Simulation summary

crystal & space group & system & method & remark & result \\
\hline
iridium (Ir) & Fm$\bar{3}$m & Co on Ir's site at the 1/2⟨110⟩ edge dislocation, b = 1/2⟨110⟩, ξ ∥ ⟨112⟩, (111) glide plane, defect repeated periodically every 9.4 Å along the line & PBEsol & - & nearest-neighbor distance of Co in the bulk 2.68 Å; Löwdin charge of Co in the bulk 0.37 e; Hirshfeld magnetic moment of Co in the bulk 1.06 μB \\
an N dangling bond (backed by two Si) near the interface of Si3N4 on Si(001) & - & 0.0 Å into the Si from interface 2, total charge +1, reaction: among the atoms of N-H + H in a bond of the channel, a step that breaks Si-H and Si-H and forms Si-Si and N-H & HSE06 & one path at one site in one model; a more direct path may be much lower; this method missed its lab check & reverse barrier 2.30 eV \\
V_OH defect (one H inside an O vacancy) in a-In-Ga-Zn-O with In:Ga:Zn = 1:2:1 & - & q = +1, H–Ga = 1.64 Å, H–In = 2.35 Å, nearest O at 2.76 Å from H & r2SCAN & a learned potential made the glass; this method's wavenumbers just missed their lab check & top harmonic frequency among the H vibrations 1527 cm⁻¹; net charge on H by Bader partitioning -0.47 e \\
B-tantalum pentoxide & C2/c & indium replacing tantalum (InTa) & r²SCAN with HSE06 band edges & a further charge may be stable & highest stable charge q 0.00 e; minimum stable charge q$_{min}$ -2 e \\
amorphous InGaZnO$_4$ (a-InGaZnO$_4$) & - & In atom (with a share of the trapped electrons; neighbours O at 2.13, 2.16, 2.16 and 2.37 Å; nearest metal Zn at 2.58 Å; 4.56 Å from the defect) at interstitial H (charge -1; as a hydroxyl; nearest metals Ga at 2.5 Å, Ga at 2.5 Å, Zn at 2.6 Å, Zn at 3.0 Å and In at 3.3 Å) & LAK ΔSCF on r²SCAN geometries & not checked against measurements; a learned potential made the glass; it may ionize in a larger cell; metals trap two of the electrons, and in HSE06 such forms are almost never as stable as charge +1; includes a lasting rearrangement of the glass; without the cell's charged background, about 0.2 eV higher per unit of positive charge & In 3d core-level shift (CLS) from the mean In binding energy in the pristine film -0.89 eV \\
4H-silicon carbide & - & chlorine replacing carbon (ClC), site 2b, first coordination shell 4 × Si, average site–Si distance 1.88 Å & HSE06 & this charge state isn't settled & shortest Cl–Si separation, defect charge +3 2.28 Å; Cl off-site displacement, q = +3 0.01 Å; shortest Cl–Si separation, defect charge +2 2.26 Å; Cl off-site displacement, q = +2 0.01 Å; shortest Cl–Si separation, defect charge 0 2.22 Å; Cl off-site displacement, q = 0 0.02 Å \\
polar orthorhombic (Pca21) HfO$_2$ & - & coherently strained (011) film, +2% biaxial, single ferroelectric domain, 1-axis long, 3-axis parallel to the fluorite-referenced polarization & PBEsol & not checked against measurements & elastic stiffness C$_{44}$ 88 GPa; elastic stiffness C$_{55}$ 73 GPa; elastic stiffness C$_{66}$ 119 GPa \\
the Sc vacancy on Sc/Si-terminated CrB-type ScSi(010) & - & ideal cut, lowest-energy termination & RPBE & the same calculation in r2SCAN missed its lab check on pure metals' adatoms & activation energy for migration along [001] 2.79 eV; activation energy for diffusion along [001] (formation + migration), stoichiometric crystal at 300 °C 3.32 eV; migration barrier perpendicular to [001] 2.97 eV; total activation energy of diffusion (E$_{form}$ + E$_{mig}$), direction perpendicular to [001], stoichiometric crystal at 300 °C 3.50 eV \\
cubic diamond (carbon) & - & substitutional osmium dopant (OsC), net magnetization 0 μB (q = 0), 1 μB (q = -1) & HSE06 & such barriers missed their lab check, and real ones can be far lower & ΔE$_b$ for electron capture, q = 0 (classical, from potential energy curves along the configuration coordinate) 0.00 eV; Marcus barrier height for electron trapping at the defect with charge 0 0.00 eV \\
gas-phase reaction Cu(acac)2 + HF → CuF(acac) + Hacac & - & acac: acetylacetonato & ωB97M-V//PBE0-D3(BJ) & not checked against measurements; the saddle lies below the separated products; the barrier from the reactants' complex may be much higher & ΔH‡ (298 K), one step, relative to separated reactants 12.3 kJ mol⁻¹; Gibbs free energy of activation at 298 K and 1 bar (one step, relative to separated reactants) 52 kJ mol⁻¹; Gibbs free energy of activation at 500 K and 1 bar (one step, relative to separated reactants) 81 kJ mol⁻¹; Gibbs free energy of activation at 700 K and 1 bar (one step, relative to separated reactants) 109 kJ mol⁻¹ \\
single gas-phase pair of neutral O and Nb atoms & - & screened-to-unscreened ratio of the internuclear potential, for the lowest state found & scalar-relativistic r²SCAN & not checked against measurements & screening function Φ(R = 1 Å) 0.00727; screening function Φ(R = 1.1 Å) 0.00386; screening function Φ(R = 1.2 Å) 0.00150; screening function Φ(R = 1.3 Å) -0.000156; screening function Φ(R = 1.4 Å) -0.00131 \\
bare Cu(111) surface & - & reaction HfCl4 → HfCl3* + Cl* at a full inhibitor layer of ethanethiol (bound by EtSH → C2H5S* + ½ H2; 6.1 per nm²), 1.48 nm² supercell, gas pressure 10 Pa & transition-state theory on r²SCAN+rVV10 & not checked against measurements; from a constrained structure, not a true saddle; includes a rearrangement of the surface; the inhibitors move aside, over an unknown barrier; with estimated vibrations & log10(ν / s⁻¹) of the reaction out of the adsorbed state at 250 °C 12.7; log10[k(250 °C)/s⁻¹] for the adsorbed precursor state reacting 5.5 \\
MoCl$_5$ adsorbed on Ru(0001)-(2×2)-O with 0.25 ML O in hcp hollows & - & adsorbed as the whole molecule, 0.99 per square nanometre & vdW-DF2 & not checked against measurements; at best metastable, as a reacted form is lower in r2SCAN+rVV10 & adsorption energy (negative if bound) -2.62 eV \\
the intermediate in the aqueous cleavage of the Si-Si bond of SiH3-SiH3 (a cluster model of silicon) by water (helped by H3PO4) & - & 3 further explicit waters, etchant at 1 mol/L, direct path with no adduct; at this point: with the bond broken and a new group on the center & B3LYP-D4/C-PCM & - & d(Si–Si) for the bond to the leaving group 4.273 Å; new Si–O bond length 1.670 Å; angle subtended at the central atom by the added group and the leaving group 40 deg \\
gaseous Y(EtCp)3 & - & name: tris(ethylcyclopentadienyl)yttrium & PBE0-D3(BJ)//ωB97X-D3(BJ) & not checked against measurements & first vertical ionization energy 6.66 eV; adiabatic IP 6.57 eV \\
oxygen adatom on chlorine-precovered molybdenum (110) (5.3 × 10¹⁴ Cl atoms/cm²) & - & simulation cell of 1.12 nm² in the surface plane & r²SCAN+rVV10//rev-vdW-DF2 & the same calculation in rev-vdW-DF2 missed its lab check on clean surfaces & E$_f$ (vs. H$_2$O(g), H$_2$(g)) -1.53 eV; shift in adsorption energy vs. the clean surface (positive if weaker) 0.39 eV \\